Task: estimate the rev-vdW-DF2 result for the (010) surface of Pd2PtGe2 [Cmc21] (20.4 Å film).
Answer: electronic density of states near the Fermi level (within about 0.2 eV) 0.304 states/eV per atom

Task: estimate the GGA-PBEsol result for tetragonal intermetallic Fe8Sn(001) surface [I4/mmm] (film thickness 7.1 Å).
Answer: electronic density of states near the Fermi level (within about 0.2 eV) 1.017 states/eV per atom, spin polarization near EF -44.54 % and maximum spin magnetic moment on a single atom 2.777 Bohr magnetons

Task: estimate the GGA-PBEsol result for monoclinic Cu2SbTe3(010) surface [Cc] (film thickness 22.0 Å).
Answer: electronic density of states near the Fermi level (within about 0.2 eV) 0.514 states/eV per atom

Task: estimate the WC result for hexagonal intermetallic Zr6VGa2 [P-62m].
Answer: electronic density of states near the Fermi level (within about 0.2 eV) 1.018 states/eV per atom

Task: estimate the GGA-PBEsol result for the (101) surface of Ca4PtAu [P4/mmm] (16.2 Å film).
Answer: electronic density of states near the Fermi level (within about 0.2 eV) 0.402 states/eV per atom

Task: estimate the HSE result for Sc2Ni6Si [P-3m1].
Answer: electronic density of states near the Fermi level (within about 0.2 eV) 0.338 states/eV per atom

Task: estimate the r²SCAN result for a (100)-cut slab of intermetallic HfPd2Cu (approximately 8 Å in thickness, {110}-oriented in the parent tetragonal frame, nickel in place of the outermost copper).
Answer: electronic density of states near the Fermi level (within about 0.2 eV) 0.731 states/eV per atom

Task: estimate the GGA-PBEsol result for the (11-20) surface of IrCo4Ni2 [R3m] (6.3 Å film).
Answer: electronic density of states near the Fermi level (within about 0.2 eV) 1.277 states/eV per atom, spin polarization near EF -52.01 % and maximum spin magnetic moment on a single atom 1.913 Bohr magnetons

Task: estimate the vdW-DF3-opt1 result for tetragonal intermetallic La4YIn5 [P4/mmm].
Answer: electronic density of states near the Fermi level (within about 0.2 eV) 0.622 states/eV per atom

Q: What does HSE12s give for orthorhombic intermetallic Ta3Pd(100) surface [Cmmm] (film thickness 8.6 Å)?
A: The electronic density of states near the Fermi level (within about 0.2 eV) is 0.808 states/eV per atom.

Q: What does HISS give for a (100)-cut slab of potassium silver fluoride KAgF5 (roughly 13 angstroms thick, using the ordered phase's crystallographic axes, outermost fluorine atoms replaced by chlorine)?
A: The electronic density of states near the Fermi level (within about 0.2 eV) is 0.062 states/eV per atom.

Q: What does GGA-PBEsol give for tetragonal RuCo2GeSi2(110) surface [P4mm] (film thickness 4.1 Å)?
A: The electronic density of states near the Fermi level (within about 0.2 eV) is 0.646 states/eV per atom and the maximum spin magnetic moment on a single atom is 0.000 Bohr magnetons.

Q: What does HSE12 give for the (101) surface of Zr4CoPd [P4/mcc] (6.2 Å film)?
A: The electronic density of states near the Fermi level (within about 0.2 eV) is 0.577 states/eV per atom.

Q: What does HSE12s+SOC give for tetragonal zirconium palladium hydride Zr2PdH2(100) surface [I4/mmm] (film thickness 7.9 Å)?
A: The electronic density of states near the Fermi level (within about 0.2 eV) is 0.660 states/eV per atom.

Q: What does r²SCAN give for tetragonal vanadium molybdenum nitride VMoN [P4/nmm]?
A: The electronic density of states near the Fermi level (within about 0.2 eV) is 0.552 states/eV per atom.

Q: What does LDA give for tetragonal intermetallic Ru2CuAl3(100) surface [P4/nmm] (film thickness 6.3 Å)?
A: The electronic density of states near the Fermi level (within about 0.2 eV) is 0.498 states/eV per atom.